| Compound | Space group | Case | Method | Result |
|---|---|---|---|---|
| PbSnSeTe | P4/mmm | +1.2% biaxial strain in the (001) plane | DFT (PBE) | out-of-plane strain normal to (001) -0.174 % |
| MgGeN2 | R3m, rhombohedral | - | DFT (PBE) | average volume per atom 12.3 Å³/atom |
| ordered In0.5Ga0.5P0.5As0.5 | P3m1, trigonal | under uniaxial strain of -2% in the [0001] direction | DFT (PBE) | average volume per atom 24.8 Å³/atom |
| Bi2STe2 | R3m, rhombohedral | - | revPBE+D3(BJ) | electron band mass 0.13 m_e |
| CuSbOSe | R3m, rhombohedral | - | DFT (PBEsol) | unit-cell edge length a 3.944 Å; c 16.10 Å; density 6.439 g/cm3; nearest-neighbor distance averaged over all atoms 2.253 Å; d_min(Sb–first shell) 2.277 Å; longest center-to-vertex distance in the Sb coordination polyhedron 2.277 Å |
| ordered In0.4Ga0.2Al0.4P | Cm, monoclinic | biaxially strained by -2% in the (010) plane | DFT (PBE) | unit-cell edge length a 13.04 Å; b-axis length 4.069 Å; c 9.645 Å; density 3.785 g/cm3; nearest-neighbor distance averaged over all atoms 2.393 Å; d_min(P–first shell) 2.348 Å |
| TaMoSe4 | P-6m2 | - | DFT (r2SCAN) | average DOS within approximately ±0.2 eV of the Fermi level 0.399 states/eV per atom |
| ordered Sc0.6In0.4N | I4/mmm, tetragonal | biaxially strained by -2% in the (001) plane | DFT (PBEsol) | total energy per atom referenced to zero strain 12.42 meV per atom; mean in-plane stress (negative in compression) -8.684 GPa |
| CaMgAsCl | Pmm2, orthorhombic | - | DFT (PBEsol) | density 3.076 g/cm3; nearest-neighbor distance averaged over all atoms 2.638 Å; unit-cell edge length a 4.227 Å; b-axis length 5.246 Å; c 4.254 Å; average nearest-neighbor distance at the 4-coordinate Cl site 2.645 Å |
| GeSb2S4 | - | 2D sheet | rev-vdW-DF2 | nearest-neighbor distance averaged over all atoms 2.659 Å; thickness between the outermost atoms 10.06 Å; unit-cell edge length a 3.851 Å; avg. 1NN shell distance (S site) 2.729 Å |
| NaLaZr2O6 | Imm2, orthorhombic | - | MACE-MPA-0 (machine-learned potential) | relative energy E_rel (reference: Amm2 structure) -26.23 meV per atom |
| Pb3ZrTi2O9 | Cmmm | at 7.5 GPa | MACE-MPA-0 (machine-learned potential) | average volume per atom 12.8 Å³/atom |